{"formula": "KICl2", "sg": "C2/c", "case": "(001) surface, 13.0 Å film", "xc": "r2SCAN", "γ_surf [J m⁻²]": 0.1}
{"formula": "tetragonal RhAu4", "sg": "I4/m, no. 87", "case": "(1 1 0)-oriented surface, film thickness 13.5 Å", "xc": "HSE06", "remark": "doubtful: it includes the strain energy of another functional's geometry", "γ_surf [J m⁻²]": 1.2}
{"formula": "monoclinic Pb3S2Te", "sg": "C2/c, no. 15", "case": "(0 1 0)-oriented surface, film thickness 6.5 Å", "xc": "LDA", "remark": "doubtful: it includes the strain energy of another functional's geometry", "γ_surf [J m⁻²]": 0.6}
{"formula": "NaLiBe2As2", "sg": "P-3m1", "case": "(11-20) surface, 3.8 Å film", "xc": "r2SCAN", "γ_surf [J m⁻²]": 0.6}
{"formula": "monoclinic Mg2HgSe3", "sg": "Cc, no. 9", "case": "(0 1 0)-oriented surface, film thickness 6.4 Å", "xc": "MACE-MPA-0 (machine-learned potential)", "γ_surf [J m⁻²]": 0.3}
{"formula": "monoclinic Fe2Pt2Ni5", "sg": "C2/m, no. 12", "case": "(1 0 0)-oriented surface, film thickness 12.0 Å", "xc": "r2SCAN", "γ_surf [J m⁻²]": 1.8}
{"formula": "orthorhombic YTaN2O", "sg": "Pmc2_1, no. 26", "case": "(0 1 0)-oriented surface, film thickness 12.2 Å", "xc": "HSE06", "γ_surf [J m⁻²]": 0.8}
{"formula": "tetragonal Ta5VMo4", "sg": "P4/mmm, no. 123", "case": "(1 1 0)-oriented surface, film thickness 4.5 Å", "xc": "HSE06", "remark": "doubtful: it includes the strain energy of another functional's geometry", "γ_surf [J m⁻²]": 2.9}
{"formula": "cubic Sr2RuH6", "sg": "Fm-3m, no. 225", "case": "(1 1 1)-oriented surface, film thickness 13.0 Å", "xc": "PET-OMAD-S (machine-learned potential)", "γ_surf [J m⁻²]": 0.4}
{"formula": "Lu2TlF7", "sg": "Cmmm", "case": "(100) surface, 10.3 Å film", "xc": "PBEsol", "γ_surf [J m⁻²]": 0.4}
{"formula": "hexagonal ordered Nb2BSn0.5Ge0.5", "sg": "P-6m2, no. 187", "case": "(11-20)-oriented surface, film thickness 8.2 Å", "xc": "BEEF-vdW", "remark": "doubtful: it includes the strain energy of another functional's geometry", "γ_surf [J m⁻²]": 2.4}
{"formula": "hexagonal Sc3Au2CuZn3", "sg": "P-62m, no. 189", "case": "(10-10)-oriented surface, film thickness 18.2 Å", "xc": "PBEsol", "γ_surf [J m⁻²]": 1.7}
{"formula": "monoclinic CoSi (cobalt monosilicide)", "sg": "P2_1/c, no. 14", "case": "(0 1 0)-oriented surface, film thickness 8.7 Å", "xc": "WC", "remark": "doubtful: it includes the strain energy of another functional's geometry", "γ_surf [J m⁻²]": 2.4}
{"formula": "monoclinic FrRbO4", "sg": "C2/m, no. 12", "case": "(0 1 0)-oriented surface, film thickness 6.4 Å", "xc": "r2SCAN", "γ_surf [J m⁻²]": 0.3}
{"formula": "monoclinic Cs2In2As2O", "sg": "C2/m, no. 12", "case": "(0 1 0)-oriented surface, film thickness 6.5 Å", "xc": "HSE06", "γ_surf [J m⁻²]": 0.4}
{"formula": "monoclinic B4NP2As", "sg": "Cm, no. 8", "case": "(0 1 0)-oriented surface, film thickness 7.6 Å", "xc": "LDA", "remark": "doubtful: it includes the strain energy of another functional's geometry", "γ_surf [J m⁻²]": 0.6}